Calculated properties

crystal, symmetry, functional, result
TlFeO2, R3m, r2SCAN+U, maximum magnetic moment on an individual atom 3.98 μ_B; μ0M 0.00 T; energy of the lowest non-ferromagnetic order relative to the ferromagnetic state -28 meV per magnetic atom
K2Ba2FeNb3O12, "R3m, no. 160", r2SCAN+U, maximum magnetic moment on an individual atom 4.06 μ_B; μ0M 0.00 T; energy of the lowest non-ferromagnetic order relative to the ferromagnetic state -22 meV per magnetic atom
AlB2-type uranium disilicide, -, DFT (r2SCAN), maximum magnetic moment on an individual atom 2.08 μ_B; μ0M 0.00 T; magnitude of the spin polarization at the Fermi level 0.00 %; energy of the lowest non-ferromagnetic order relative to the ferromagnetic state -63 meV per magnetic atom
Cr2TiV2O10, "P42nm, no. 102", r2SCAN+U, maximum magnetic moment on an individual atom 2.32 μ_B; μ0M 0.00 T; energy of the lowest non-ferromagnetic order relative to the ferromagnetic state -14 meV per magnetic atom